Computed values

r2SCAN+D3(BJ) predicts that rhombohedral ZnSb2Se (space group No. 160) (remark: without LO-TO splitting) has an ω_max(Γ) of 219 cm⁻¹. GGA-PBEsol gives Sc4Al3N7 (space group R3m) (remark: without LO-TO splitting) an ω_max(Γ) of 738 cm⁻¹.